* trigonal ThIrGa in P31m, No. 157, Cu-for-Ir substitution (next to 3 Ga and 6 Th), 1/9 substitution: r2SCAN density of states within about 0.4 eV of the Fermi energy 0.575 states/eV per atom
* hexagonal NbN in P-62m, No. 189: PBEsol (remark: doubtful) density of states within about 0.4 eV of the Fermi energy 0.147 states/eV per atom